{"compound": "Ba2LuBiO6", "space_group": "Fm-3m", "system": "neutral Ba vacancy (V(Ba)), 30-atom simulation cell", "method": "r²SCAN", "mean outward NN displacement Δr around the defect [Å]": 0.093, "largest displacement of a host atom [Å]": 0.143}
{"compound": "Nb4MoCN4", "space_group": "P3m1", "system": "neutral Nb vacancy (V(Nb)) (site 4 of 4), 40-atom simulation cell", "method": "r²SCAN", "mean outward NN displacement Δr around the defect [Å]": 0.074, "largest displacement of a host atom [Å]": 0.155}
{"compound": "KTaO3", "space_group": "C2/m", "system": "neutral O vacancy (V(O)) (site 2 of 3), 30-atom simulation cell", "method": "HSE", "mean outward NN displacement Δr around the defect [Å]": 0.122, "largest displacement of a host atom [Å]": 0.123}
{"compound": "Sn2Ge3SiN8", "space_group": "Imm2", "system": "neutral Sn vacancy (V(Sn)), 28-atom simulation cell", "method": "r²SCAN", "mean outward NN displacement Δr around the defect [Å]": 0.043, "largest displacement of a host atom [Å]": 0.135}
{"compound": "In4Ga3AlSb8", "space_group": "Pm", "system": "neutral In antisite on the Ga site (In(Ga)) (site 2 of 3), 32-atom simulation cell", "method": "r²SCAN", "mean outward NN displacement Δr around the defect [Å]": 0.117, "largest displacement of a host atom [Å]": 0.137}
{"compound": "Ga8TeSe3S4", "space_group": "Pm", "system": "neutral Ga antisite on the Se site (Ga(Se)) (site 2 of 3), 32-atom simulation cell", "method": "r²SCAN+D3(BJ)", "mean outward NN displacement Δr around the defect [Å]": 0.071, "largest displacement of a host atom [Å]": 0.141}
{"compound": "Mo3S3SeTe2", "space_group": "Cm", "system": "neutral Te antisite on the S site (Te(S)) (site 2 of 2), 36-atom simulation cell", "method": "r²SCAN+D3(BJ)", "mean outward NN displacement Δr around the defect [Å]": 0.034, "largest displacement of a host atom [Å]": 0.098}
{"compound": "LaH2Cl", "system": "neutral La vacancy (V(La)) in a sheet, 72-atom simulation cell", "method": "r²SCAN", "remark": "doubtful: the cell's symmetry or starting geometry may have kept it from a lower structure", "mean outward NN displacement Δr around the defect [Å]": 0.741, "largest displacement of a host atom [Å]": 1.550}
{"compound": "Zr2RuGe2", "space_group": "P4/mbm", "system": "neutral Ru vacancy (V(Ru)), 30-atom simulation cell", "method": "r²SCAN", "mean outward NN displacement Δr around the defect [Å]": -0.030, "largest displacement of a host atom [Å]": 0.144}
{"compound": "MoCoPt14", "space_group": "P4/mmm", "system": "neutral Pt vacancy (site 3 of 5), 32-atom cell", "method": "r²SCAN", "mean outward NN displacement Δr around the defect [Å]": -0.041, "largest displacement of a host atom [Å]": 0.084}
{"compound": "TiIr2In", "space_group": "I4/mmm", "system": "neutral Ti antisite on the Ir site (Ti(Ir)), 32-atom simulation cell", "method": "r²SCAN", "mean outward NN displacement Δr around the defect [Å]": 0.027, "largest displacement of a host atom [Å]": 0.103}
{"compound": "Fe2CoNi3", "space_group": "Cmmm", "system": "neutral Co vacancy (V(Co)), 36-atom simulation cell", "method": "r²SCAN", "mean outward NN displacement Δr around the defect [Å]": -0.024, "largest displacement of a host atom [Å]": 0.078}
{"compound": "Sn3O4", "space_group": "Pbam", "system": "neutral Sn vacancy (V(Sn)) (6-fold site), 42-atom simulation cell", "method": "r²SCAN", "mean outward NN displacement Δr around the defect [Å]": 0.405, "largest displacement of a host atom [Å]": 0.713}
{"compound": "Rb2KTlI4", "space_group": "P2/m", "system": "neutral Tl vacancy (V(Tl)), 32-atom simulation cell", "method": "r²SCAN", "mean outward NN displacement Δr around the defect [Å]": 0.148, "largest displacement of a host atom [Å]": 0.198}
{"compound": "TiBiAl2O6", "space_group": "R3", "system": "neutral Ti vacancy (V(Ti)), 40-atom simulation cell", "method": "r²SCAN", "mean outward NN displacement Δr around the defect [Å]": 0.261, "largest displacement of a host atom [Å]": 0.432}
{"compound": "NbNi2Sn", "space_group": "Fm-3m", "system": "neutral Sn-on-Nb antisite, 32-atom cell", "method": "r²SCAN", "mean outward NN displacement Δr around the defect [Å]": 0.000, "largest displacement of a host atom [Å]": 0.058}